When atomic N adsorbed on hydroxylated monoclinic ZrO2(-111), with 2.3 terminal OH, 2.3 bridging OH and 2.3 H2O per nm² (coverage of 0.75 nm⁻²) is calculated with rev-vdW-DF2//r2SCAN+rVV10 (remark: not checked against measurements; at best metastable, as a reacted form is lower in r2SCAN+rVV10; a bond of the surface opens), the energy of adsorption, negative when adsorption is favorable is -1.90 eV and the Ead referenced to 0.5 N2 is 3.25 eV.
We ran RPBE//rev-vdW-DF2 on Mo((CH3)3CN)2Cl2 adsorbed on Mo(110) precovered with 14.3 Al per nm² (A = 1.75 nm²) (remark: the same calculation in rev-vdW-DF2 missed its lab check on clean surfaces; an adsorbed state may be short-lived; it may split as it lands) and found that its Ead (negative = bound) is -0.07 eV.
We ran RPBE-D3//r2SCAN+rVV10 on ZnEt2 adsorbed on bare 4H-SiC(11-20) (intact molecule, surface coverage 0.93 nm^-2) (remark: the same calculation in r2SCAN+rVV10 missed its lab check; at best metastable, as a reacted form is lower in r2SCAN+rVV10) and found that its energy of adsorption, negative when adsorption is favorable is -2.45 eV.
We ran RPBE//rev-vdW-DF2 on SiH3Cl adsorbed on Co/Si-terminated CoSi(100) precovered with 2.6 acac per nm² (1.56 nm² cell, acac: acetylacetonate) (remark: the same calculation in rev-vdW-DF2 missed its lab check on clean surfaces) and found that its Ead (negative = bound) is 0.33 eV.
When CH3 adspecies on the Al termination of Ni2Al3(10-11) is calculated with r2SCAN+rVV10//rev-vdW-DF2 (remark: the same calculation in rev-vdW-DF2 missed its lab check), the Ead (negative = bound) is -2.53 eV and the formation energy w.r.t. CH4(g) + H2(g) is -0.19 eV.
When SOCl2 adsorbed on H-terminated Si(111), with one H on each top Si atom (intact molecule, surface coverage 0.87 nm^-2) is calculated with rev-vdW-DF2//r2SCAN+rVV10 (remark: not checked against measurements; at best metastable, as a reacted form is lower in r2SCAN+rVV10), the energy of adsorption, negative when adsorption is favorable is -0.29 eV.
When CH3CH2OH adsorbed on Ru(0001) with a precoverage of 2.0 CH2CHCHCH2 nm⁻² (A = 1.02 nm²) is calculated with rev-vdW-DF2 (remark: this method missed its lab check on clean surfaces), the Ead (negative = bound) is -0.63 eV.
When Cu(hfac)(cod) adsorbed on Al-terminated θ-CuAl2(001) precovered with 1.6 hfac per nm² (1.83 nm² cell, cod: 1,5-cyclooctadiene, hfac: hexafluoroacetylacetonate) is calculated with RPBE//rev-vdW-DF2 (remark: the same calculation in rev-vdW-DF2 missed its lab check on clean surfaces; the surface itself rearranges; the layer rearranges into a higher form than its reference, and a lower one may exist; an adsorbed state may be short-lived; it may split as it lands), the Ead (negative = bound) is 0.39 eV.
We ran RPBE//rev-vdW-DF2 on ZrCp2Cl2 adsorbed on Al-terminated D023-ZrAl3(110) (remark: the same calculation in rev-vdW-DF2 missed its lab check) and found that its Ead (negative = bound) is -0.01 eV and its E_form using solid Zr and CH4, HCl and H2 gases as references is 8.26 eV.
We ran ωB97M-V//r2SCAN+rVV10 on SiMe4 adsorbed on fluorinated bixbyite Y2O3(111), with 3.1 bridging F per nm² (intact molecule, surface coverage 0.52 nm^-2) (remark: not checked against measurements) and found that its energy of adsorption, negative when adsorption is favorable is -0.71 eV.
We ran ωB97M-V//r2SCAN+rVV10 on CO adsorbed on Ge(111), with one H on each top Ge atom (coverage 0.80 per nm², intact) (remark: not checked against measurements) and found that its energy of adsorption, negative when adsorption is favorable is -0.09 eV.
When MeOH adsorbed on bare amorphous Al2O3 (intact molecule, surface coverage 0.90 nm^-2) is calculated with HSE06-D3//r2SCAN+rVV10 (remark: not checked against measurements; one small patch, and a learned potential made the glass; at best metastable, as a reacted form is lower in r2SCAN+rVV10), the energy of adsorption, negative when adsorption is favorable is -1.42 eV.
When InMe3 adsorbed on hydroxylated tetragonal SrTiO3(001), SrO-ended, with 3.3 OH that bridge two Sr and 3.3 lattice OH per nm² (coverage 0.83 per nm², intact) is calculated with RPBE-D3//r2SCAN+rVV10 (remark: not checked against measurements; the real surface's reconstruction is left out; the surface is metastable, as it has a lower form; a bond of the surface opens), the energy of adsorption, negative when adsorption is favorable is -1.31 eV.
When adsorption system of SiF4 on hydroxylated In2O3(111) (bixbyite), 3.4 bridging OH nm^-2 (intact molecule, surface coverage 0.56 nm^-2) is calculated with r2SCAN+rVV10 (remark: not checked against measurements), the energy of adsorption, negative when adsorption is favorable is -1.69 eV.
When W(CO)6 on bare h-La2O3(0001) (intact molecule, surface coverage 0.83 nm^-2) is calculated with r2SCAN+rVV10 (remark: not checked against measurements), the energy of adsorption, negative when adsorption is favorable is -1.18 eV.
When Ni(CH2CHCH2)2 adsorbed on the CH3-precovered (6.4 nm⁻²), Al/Ni-terminated NiAl(110) surface (A = 0.94 nm²) is calculated with r2SCAN+rVV10//rev-vdW-DF2 (remark: the same calculation in rev-vdW-DF2 missed its lab check on clean surfaces), the Ead (negative = bound) is -0.61 eV.
When CO adsorbed on GaAs(100)-(2×2), ending in As-S pairs (coverage 0.78 per nm², intact) is calculated with HSE06-D3//r2SCAN+rVV10 (remark: not checked against measurements; a bond of the surface opens), the energy of adsorption, negative when adsorption is favorable is -0.23 eV.
We ran rev-vdW-DF2 on hexafluoroacetylacetone (enol form) adsorbed on clean Pt(111) (intact molecule, surface coverage 0.94 nm^-2) (remark: the same calculation in r2SCAN+rVV10 missed its lab check) and found that its energy of adsorption, negative when adsorption is favorable is -1.13 eV.
When NiCl2 on nickel-terminated δ-Ni2Si(100) (axes b < a < c) with a pre-existing chlorine coverage of 5.7 atoms per nm² (A = 1.05 nm²) is calculated with r2SCAN+rVV10//rev-vdW-DF2 (remark: the same calculation in rev-vdW-DF2 missed its lab check on clean surfaces; an adsorbed state may be short-lived; it may split as it lands), the Ead (negative = bound) is -3.19 eV and the E_ads − E_ads(clean surface), positive if weaker is 0.50 eV.
We ran r2SCAN+rVV10//rev-vdW-DF2 on iodine adatom on Si-terminated NiSi2(111) bearing 6.9 preadsorbed iodine atoms per square nanometre (A = 1.15 nm²) (remark: the same calculation in rev-vdW-DF2 missed its lab check on clean surfaces) and found that its Ead (negative = bound) is -2.12 eV and its E_ads − E_ads(clean surface), positive if weaker is 0.46 eV.
When MoO2Br2/Mo3Si(110) (Si termination, CH3 precoverage 7.4 nm⁻²) (A = 1.35 nm²) is calculated with optB88-vdW//rev-vdW-DF2 (remark: the same calculation in rev-vdW-DF2 missed its lab check on clean surfaces; the surface itself rearranges; the layer rearranges into a higher form than its reference, and a lower one may exist; the layer has a lower arrangement that the search missed), the Ead (negative = bound) is -0.29 eV.
We ran HSE06-D3//r2SCAN+rVV10 on ZnEt2 adsorbed on GaN(0001), with H on three in four of the top Ga atoms (intact molecule, surface coverage 0.95 nm^-2) (remark: not checked against measurements; partly dissociated, with a bond stretched by over 18%; the slab has an unscreened polarization field; at best metastable, as a reacted form is lower in r2SCAN+rVV10; a bond of the surface opens) and found that its energy of adsorption, negative when adsorption is favorable is -1.73 eV.
When MoF6 on the aminated (001) surface of monoclinic HfO2, carrying 3.8 bridging NH2 and 3.8 bridging OH groups per nm² (intact molecule, surface coverage 0.95 nm^-2) is calculated with rev-vdW-DF2//r2SCAN+rVV10 (remark: not checked against measurements; the surface is metastable, as it has a lower form; at best metastable, as a reacted form is lower in r2SCAN+rVV10), the energy of adsorption, negative when adsorption is favorable is -0.88 eV.
We ran rev-vdW-DF2 on Ru(CO)4/RuAl(100) (Al termination, CH3CH(CH2)CH3 precoverage 1.9 nm⁻²) (A = 1.07 nm²) (remark: this method missed its lab check on clean surfaces; an adsorbed state may be short-lived; it may split as it lands) and found that its Ead (negative = bound) is -2.98 eV and its E_ads − E_ads(clean surface), positive if weaker is 0.10 eV.